{"formula": "α-quartz SiO2", "sg": "P3221", "case": "Cr on Si's site, charge -2, spin 2, about C2 symmetry, nucleus: O with 1 Si at 1.55 Å and 1 Cr at 1.97 Å, 1.97 Å from the atom with the most spin, mean of 2 alike", "xc": "r2SCAN on HSE06 geometries", "remark": "in a test radical the isotropic part was over 25% off the all-electron value", "a_iso(¹⁷O) [MHz]": -2.95, "¹⁷O anisotropic hfi parameter (A∥ − a)/2 [MHz]": -1.04}